DFT results

the gas-phase reaction TeH(tBu) → TeH + tBu was studied in PBE0-D3(BJ) (remark: spin-orbit coupling is treated only roughly), where its bond dissociation enthalpy at 298 K equals 187.6 kJ/mol and its reaction entropy at 298 K and 1 bar equals 165 J/(mol K).
Within r2SCAN-D4//PBE0-D3(BJ), the gas-phase reaction Rh(EtCp)(chd) → Rh(chd) + EtCp (chd: 1,3-cyclohexadiene) (remark: not checked against measurements; a structure keeps a stray imaginary mode) is found to have a bond dissociation enthalpy at 298 K of 438.0 kJ/mol.
Within ωB97M-V//PBE0-D3(BJ), the gas-phase reaction LaCp2H → LaCp2 + H (remark: not checked against measurements) is found to have a bond dissociation enthalpy at 298 K of 297.8 kJ/mol, a Gibbs energy of reaction at 298 K and 1 bar of 269 kJ/mol, a Gibbs energy of reaction at 500 K and 1 bar of 250 kJ/mol and a Gibbs energy of reaction at 700 K and 1 bar of 230 kJ/mol.
Within ωB97M(2)//PBE0-D3(BJ), the gas-phase reaction VOF3 → VOF2 + F is found to have a bond dissociation enthalpy at 298 K of 497.6 kJ/mol.
the gas-phase reaction Fe(thd)3 → Fe(thd)2 + thd (thd: 2,2,6,6-tetramethyl-3,5-heptanedionato) was studied in ωB97M-V//PBE0-D3(BJ) (remark: not checked against measurements; a ground state's spin is unsure), where its bond dissociation enthalpy at 298 K equals 243.4 kJ/mol, its Gibbs energy of reaction at 298 K and 1 bar equals 174 kJ/mol, its Gibbs energy of reaction at 500 K and 1 bar equals 124 kJ/mol and its Gibbs energy of reaction at 700 K and 1 bar equals 75 kJ/mol.
Within r2SCAN-D4//PBE0-D3(BJ), the gas-phase reaction SiH3I → SiH2I + H is found to have a bond dissociation enthalpy at 298 K of 355.5 kJ/mol.
Within r2SCAN-D4//PBE0-D3(BJ), the gas-phase reaction Rh(iPr-amd)(cod) → Rh(iPr-amd) + cod (cod: 1,5-cyclooctadiene, iPr-amd: N,N'-diisopropylacetamidinato) (remark: not checked against measurements; the functionals disagree widely; a ground state's spin is unsure) is found to have a bond dissociation enthalpy at 298 K of 388.8 kJ/mol.
Within r2SCAN-D4//PBE0-D3(BJ), the gas-phase reaction AuCl(PH3) → AuCl + PH3 (remark: this method missed its lab check) is found to have a bond dissociation enthalpy at 298 K of 251.6 kJ/mol.